compound  space group  method  result
NbTi₄La₃Ba₃O₁₈  R3m, #160  r2SCAN shifted to the HSE06 gap  refractive index at 589 nm (across c) 2.33; refractive index at 589 nm (along c) 2.26
Ti₃Mg  P6̄m2, #187  r2SCAN  field gradient Vzz (Mg) -2.00 ×10²¹ V/m²; field gradient's asymmetry (Mg) 0.06; quadrupole coupling size (Mg) 9.63 MHz; highest NQR line (Mg) 2.89 MHz